First-principles data

r2SCAN+rVV10 gives the (001) La1 Sb1 Te1 surface (No. 129) (Te-terminated, with La beneath) a direction-averaged surface stress (tensile positive) of 1.8 N/m.
r2SCAN gives the (001) Ba3 O11 Te4 surface (No. 2) (Te-terminated, with BaO3 beneath) a direction-averaged surface stress (tensile positive) of 0.2 N/m.